Computed values

## In-Zn-O in the amorphous phase (In:Zn at. ratio 2:1), O atom (bonded to 2 In and 2 Zn; 3.87 Å from the defect) at an O vacancy holding one H (charge +1; as H on metal; the missing O was bonded to 3 In and 1 Zn; nearest metals Zn at 2.2 Å, In at 2.2 Å, In at 2.3 Å, In at 2.3 Å and Zn at 3.4 Å)
DFT (r2SCAN) results
remark: not checked against measurements; a learned potential made the glass; without the cell's charged background, about 0.2 eV higher per unit of positive charge; with the core hole its sign may differ
initial-state O 1s binding-energy shift (relative to its element's mean in the defect-free film): 0.03 eV
initial-state O 1s binding-energy shift (relative to the same atom without the defect): -0.05 eV